First-principles data

Compound  Symmetry  Case  Theory  Density of states within about 0.4 eV of the Fermi level [states/eV per atom]
trigonal W7Ti2  P-3m1, no. 164  vanadium-on-W substitution (next to 4 Ti and 10 W), substituted fraction x = 1/28  r2SCAN+SOC  0.727